DFT results

DFT (PBEsol) predicts that HfNb3O8 (Pmmm) has a DOS within ~0.4 eV of E$_F$ of 0.446 states/eV per atom. SevenNet-0 (machine-learned potential) gives Nb1 O5 Ta1 (Pmc2$_1$) (-3% uniaxial strain along [100]) a total energy per atom referenced to zero strain of 9.386 meV atom⁻¹ and a uniaxial stress (tension positive) of -7.409 GPa. PBE+D3 predicts that CuBiO2 (P3m1) (at 8 GPa) has a volume of 15.0 Å3/atom. DFT (PBE) gives CoNiZnSn (P4mm) (+2.4% biaxial strain in the (001) plane, other dimensions held) a DOS within ~0.2 eV of E$_F$ of 0.584 states/eV per atom, a spin polarization near E$_F$ of 7.15 %, a maximum local spin moment of 0.777 μB, a total energy per atom referenced to zero strain of 13.34 meV atom⁻¹ and a direction-averaged in-plane stress σ$_{ip}$ (positive for tension) of 6.176 GPa. PET-OMat-S (machine-learned potential) gives Ge2 Pb3 Se5 (R$\bar{3}$m) (remark: without LO-TO splitting) a highest-frequency Γ mode without LO–TO splitting of 166 cm⁻¹. WC gives cubic lead titanate (Pm$\bar{3}$m) (started as Pm-3m) (remark: doubtful: it includes the strain energy of another functional's geometry) a ΔE relative to P4mm of 15.33 meV atom⁻¹. PET-MAD-S 1.6 (machine-learned potential) gives Cu2 Ga1 Sr1 (R$\bar{3}$m) (-1% uniaxial strain along [0001]) a total energy per atom referenced to zero strain of 0.626 meV atom⁻¹ and a uniaxial stress (tension positive) of -0.987 GPa. PET-MAD-S 1.6 (machine-learned potential) predicts that Ge1 Si1 (P3m1) has an elastic tensor component C$_{44}$ of 40.76 GPa. DFT-LDA gives B2 ScAl (Pm-3m) (+2.4% biaxial strain in the (001) plane, other dimensions held) a DOS within ~0.2 eV of E$_F$ of 0.427 states/eV per atom, an avg. Fermi velocity v$_F$ of 4.344 10⁵ m/s, a total energy per atom referenced to zero strain of 10.93 meV atom⁻¹ and a direction-averaged in-plane stress σ$_{ip}$ (positive for tension) of 3.892 GPa. DFT (PBEsol) predicts that KNaTiO3 (C2/c) (remark: doubtful) has a hole effective mass (harmonic mean over directions) of 2.362 m_0. DFT (PBEsol) gives stishovite (silica) (P4$_2$/mnm) (+4.5% uniaxial strain along [110], other dimensions held) a lowest zone-center optical phonon frequency (negative if imaginary) of 226.7 cm⁻¹ and an orientationally averaged electronic relative permittivity ε$_r$,∞ of 3.523. Measurements on unstrained SiO2 (amorphous) find an electronic permittivity of 2.15 (high-frequency dielectric constant). PW91 gives Cd6 S1 Te5 (Cm) (remark: doubtful: it includes the strain energy of another functional's geometry) an E$_f$ of -0.46 eV per atom.